{"formula": "bare β-Mo2N(001)", "case": "ordered monolayer of the carboxylic acid C9H18O2 (R-COOH → RCOO* + ½ H2, R = octyl), 5.54 molecules per nm², 1 per cell", "xc": "BEEF-vdW on rev-vdW-DF2 geometries", "remark": "this kind of calculation missed its lab check; r2SCAN+rVV10's magnetism here may be an artefact; such changes were mostly too negative", "ΔWF upon coating [eV]": -0.81}
{"formula": "single Mg atom adsorbed at the B step edge (triangular microfacet) of Pt(111)", "xc": "transition-state theory on PBEsol", "remark": "the same calculation in r2SCAN+rVV10 missed its lab check on barriers; the prefactor is assumed, and may be tenfold off", "exchange-mediated step-descent rate per path, 25 °C [s⁻¹]": 0.020, "exchange-mediated step-descent rate per path, 100 °C [s⁻¹]": 14, "exchange-mediated step-descent rate per path, 250 °C [s⁻¹]": 26000, "exchange-mediated step-descent rate per path, 400 °C [s⁻¹]": 1.6e+06}
{"formula": "HfZrO4", "sg": "Pc", "case": "C on O's site next to N on O's site, polar orthorhombic phase, Hf and Zr in alternate (001) planes, charge +3, at a 4-fold site of O and a 3-fold site of O, C1 symmetry, local vibrational mode: the 2nd highest of 3, mainly a stretch of O-C", "xc": "HSE06 at r2SCAN's lattice", "remark": "its lab check passed, but had no case like this; the structure may be metastable in r2SCAN", "harmonic vibrational frequency [cm-1]": 1131}
{"formula": "amorphous SiO2 with 4.1 OH per nm²", "case": "band of the Si-O stretch of OH bonded to Si (mixed with the bend of OH bonded to Si; motion of the slab's own bonds; the lower in wavenumber of 2 such; one mode per cell) at the reacting site after the step O-H* + O-Ru(EtCp)* → (O)2Ru* + EtCpH (earlier: Ru(EtCp)(dmpd) binds at O-H and loses dmpd as Hdmpd; dmpd = 2,4-dimethylpentadienyl), 1.5 nm² cell", "xc": "PBEsol", "remark": "not checked against measurements; one small patch, and a learned potential made the glass; the product may have lower forms", "integrated IR absorption intensity per cell, polarised along the surface normal [km/mol]": 15}
{"formula": "N on O's site near the interface of amorphous HfO2 on amorphous InGaZn4O7", "case": "2.7 Å into the amorphous InGaZn4O7 from interface 1", "xc": "HSE06", "remark": "one site in one model; shallow levels aren't counted; includes a wider rearrangement of the stack; a more oxidized form may be more stable; its depth differs with its charge", "thermodynamically stable charge state with E_F at the valence band maximum of amorphous InGaZn4O7 [e]": 5}
{"formula": "cyclo[CCH2CHCHCCH2CHCH] surface species on rhodium (100)", "xc": "r2SCAN+rVV10//rev-vdW-DF2", "remark": "the same calculation in rev-vdW-DF2 missed its lab check", "reaction energy of formation from gaseous CH4 and gaseous H2 [eV]": 7.22}
{"formula": "the gas-phase silylation Ti(CH3CH(CH3)O)4 + SiH4 → Ti(CH3CH(CH3)O)3(SiH3) + CH3CH(CH3)OH", "xc": "transition-state theory with Eckart tunneling on PW6B95-D3(BJ)//ωB97X-D3(BJ)", "remark": "not checked against measurements", "log10 k_HPL at 100 °C (k in cm³/molecule/s)": -35.0, "log10 k_HPL at 200 °C (k in cm³/molecule/s)": -30.4, "log10 k_HPL at 300 °C (k in cm³/molecule/s)": -27.4, "log10 k_HPL at 400 °C (k in cm³/molecule/s)": -25.2}
{"formula": "gas-phase dissociation CrO2H(OiPr) → CrO2(OiPr) + H", "xc": "CCSD(T)//ωB97X-D3(BJ)", "remark": "not checked against measurements; some of this molecule's thresholds have a large triples correction; spin-contaminated", "bond dissociation energy (BDE) at 0 K [eV]": 2.61}
{"formula": "gas-phase conversion of Sn(CH3O)2Cl2 to Sn(CH3O)3Cl via protonolysis by CH3OH with release of HCl", "xc": "r2SCAN-D4//ωB97X-D3(BJ)", "enthalpy of reaction at 298 K [kJ mol⁻¹]": 58.0}
{"formula": "silicon-I", "case": "defect pair of aluminum on a lattice site and platinum on a lattice site, in its lowest form at each charge", "xc": "HSE06", "remark": "the spin is unsure", "change in defect formation energy at -1.5% volumetric strain under hydrostatic deformation, charge state -1, Fermi level at the VBM [meV]": 17, "change in defect formation energy at +1.5% volumetric strain under hydrostatic deformation, charge state -1, Fermi level at the VBM [meV]": -20, "formation energy shift for q = -1 at E_F = E_V under -2% in-plane biaxial strain on (001), energetically preferred orientation [meV]": -268, "formation energy shift for q = -1 at E_F = E_V under +2% in-plane biaxial strain on (001), energetically preferred orientation [meV]": -362, "E_form(ε = -1%) − E_form(ε = 0), uniaxial σ ∥ [110], q = -1, E_F = E_V, lowest-energy orientation [meV]": -133, "E_form(ε = +1%) − E_form(ε = 0), uniaxial σ ∥ [110], q = -1, E_F = E_V, lowest-energy orientation [meV]": -178}
{"formula": "unmodified silver (111)", "case": "ordered monolayer of the thiol C12H23F3S (R-SH → RS* + ½ H2, R = 12,12,12-trifluorododecyl), 3.97 molecules per nm², 2 per cell", "xc": "optB88-vdW on rev-vdW-DF2 geometries", "remark": "not checked against measurements; without the metal adatoms that real thiolates bind", "ΔE_rxn per molecule (vs uncoated surface + gas, negative if favourable) [eV]": -2.12}
{"formula": "amorphous indium gallium zinc oxide with an atomic ratio of In:Ga:Zn = 4:1:1", "case": "O atom (bonded to 2 In and 1 Ga; 3.62 Å from the defect) at interstitial H (charge -1; as a hydroxyl; nearest metals Zn at 2.4 Å, In at 2.7 Å, In at 3.1 Å, Ga at 3.1 Å and Ga at 3.2 Å)", "xc": "HSE06 on r2SCAN geometries", "remark": "such values missed their lab check; a learned potential made the glass; it may ionize in a larger cell; metals trap two of the electrons, and in HSE06 such forms are almost never as stable as charge +1; includes a lasting rearrangement of the glass", "¹⁷O QCC (C_Q) [MHz]": 4.45}